Computed values

Q: What does TM give for α-Ti (biaxially strained by +2.4% in the (101̄0) plane)?
A: The density of states within about 0.2 eV of the Fermi energy is 1.137 states/eV per atom, the Fermi-surface average of v_F is 2.687 10⁵ m/s, the energy relative to the unstrained structure is 10.67 meV atom⁻¹ and the average in-plane stress (tensile positive) is 4.614 GPa.

Task: estimate the r²SCAN result for HfAuZn [P6̄m2].
Answer: density of states within about 0.2 eV of the Fermi energy 0.618 states/eV per atom, Fermi-surface average of v_F 5.399 10⁵ m/s, direction-averaged Drude plasma frequency 5.582 eV, intraband plasma frequency ω_p (E ∥ ab) 4.289 eV, c-axis unscreened plasma energy 7.529 eV and direction-averaged ρλ 9.637 10⁻¹⁶ Ω m²

Q: What does PBEsol give for CdSc2O [R3m] (on the lattice of MgSc2O)?
A: The density of states within about 0.2 eV of the Fermi energy is 0.670 states/eV per atom, the Fermi-surface average of v_F is 2.700 10⁵ m/s, the direction-averaged Drude plasma frequency is 3.115 eV, the intraband plasma frequency ω_p (E ∥ ab) is 3.643 eV, the c-axis unscreened plasma energy is 1.605 eV and the direction-averaged ρλ is 17.64 10⁻¹⁶ Ω m².

Task: estimate the HSE12s result for Hf₄Cr [I4/m] (using the Hf₄W cell parameters).
Answer: density of states within about 0.2 eV of the Fermi energy 0.734 states/eV per atom

Task: estimate the r²SCAN result for Ti₃Mn [Immm].
Answer: density of states within about 0.2 eV of the Fermi energy 0.712 states/eV per atom and Fermi-surface average of v_F 3.076 10⁵ m/s

Q: What does r²SCAN give for Cu5Sn [R32]?
A: The density of states within about 0.2 eV of the Fermi energy is 0.275 states/eV per atom, the direction-averaged Drude plasma frequency is 6.782 eV, the intraband plasma frequency ω_p (E ∥ ab) is 6.856 eV, the c-axis unscreened plasma energy is 6.630 eV, the direction-averaged ρλ is 10.14 10⁻¹⁶ Ω m² and the in-plane ρ_0 × λ (⊥ c) is 9.557 10⁻¹⁶ Ω m².

Task: estimate the HSE06 result for Ni2CuAl3 [P-3m1].
Answer: density of states within about 0.2 eV of the Fermi energy 0.198 states/eV per atom

Q: What does vdW-DF-cx give for PdCu4Sn [F-43m]?
A: The density of states within about 0.2 eV of the Fermi energy is 0.481 states/eV per atom.

Task: estimate the LDA (VWN) result for V2Ir3Si [P4/mmm].
Answer: density of states within about 0.2 eV of the Fermi energy 0.676 states/eV per atom

Task: estimate the r2SCAN+SOC result for TiGe2 [Fddd] (on the lattice of TiSi2).
Answer: density of states within about 0.2 eV of the Fermi energy 0.313 states/eV per atom

Task: estimate the SCAN result for Ti2MoPd [Fm-3m].
Answer: density of states within about 0.2 eV of the Fermi energy 0.390 states/eV per atom and Fermi-surface average of v_F 3.665 10⁵ m/s

Q: What does PBEsol+SOC give for In3BN4 [P-43m]?
A: The density of states within about 0.2 eV of the Fermi energy is 0.045 states/eV per atom.

Q: What does TM give for ScRu2GeP [I4mm]?
A: The density of states within about 0.2 eV of the Fermi energy is 0.353 states/eV per atom.

Q: What does PBEsol give for Ta₂NbWCu₂ [Cmmm]?
A: The density of states within about 0.2 eV of the Fermi energy is 0.644 states/eV per atom, the direction-averaged Drude plasma frequency is 4.041 eV and the direction-averaged ρλ is 12.18 10⁻¹⁶ Ω m².

Q: What does r²SCAN give for TiRuCoGa [F4̄3m] (under 8 GPa)?
A: The density of states within about 0.2 eV of the Fermi energy is 0.105 states/eV per atom.

Q: What does SCAN give for LuTe [P6̄m2]?
A: The density of states within about 0.2 eV of the Fermi energy is 0.972 states/eV per atom and the Fermi-surface average of v_F is 3.889 10⁵ m/s.

Task: estimate the PBEsol result for Ca₂LaLu [P4mm].
Answer: density of states within about 0.2 eV of the Fermi energy 1.301 states/eV per atom, Fermi-surface average of v_F 1.644 10⁵ m/s, Hill-averaged shear modulus G_H 14.47 GPa, Young's modulus (Voigt–Reuss–Hill average) 36.38 GPa, elastic modulus C11 49.77 GPa and elastic modulus C12 3.83 GPa

Q: What does SG4 give for Nb₂RhNiCu₂Al₂ [P4̄m2]?
A: The density of states within about 0.2 eV of the Fermi energy is 0.419 states/eV per atom.

Task: estimate the rSCAN result for HgYAuGa [F-43m].
Answer: density of states within about 0.2 eV of the Fermi energy 0.368 states/eV per atom

Task: estimate the r2SCAN+SOC result for Au₂Cu₂SnSb [I4mm] (biaxially strained by +1% in the (001) plane).
Answer: density of states within about 0.2 eV of the Fermi energy 0.280 states/eV per atom

Task: estimate the LDA (VWN) result for Nb₂Mo [I4/mmm].
Answer: density of states within about 0.2 eV of the Fermi energy 0.900 states/eV per atom and Fermi-surface average of v_F 5.364 10⁵ m/s

Q: What does TM give for HfTiMoCu [P4mm] (using the HfTiMoPd cell parameters)?
A: The density of states within about 0.2 eV of the Fermi energy is 0.962 states/eV per atom and the Fermi-surface average of v_F is 3.424 10⁵ m/s.

Experiment gives unstrained VPt3 (phase not stated) an ordered moment of 1 μB (for V, 1.7 K, atomically ordered).
Q: What does r²SCAN give for VPt₃ [Pm3̄m] (uniaxial strain ε = +2% along [111])?
A: The density of states within about 0.2 eV of the Fermi energy is 0.931 states/eV per atom, the spin polarization near E_F is 60.06 %, the largest local spin magnetic moment μ_spin is 1.742 μ_B, the energy relative to the unstrained structure is 6.368 meV atom⁻¹ and the uniaxial tensile stress (negative in compression) is 6.762 GPa.

Task: estimate the LDA (VWN) result for NbPtCu₄ [F4̄3m] (biaxially strained by +1.6% in the (110) plane).
Answer: density of states within about 0.2 eV of the Fermi energy 0.605 states/eV per atom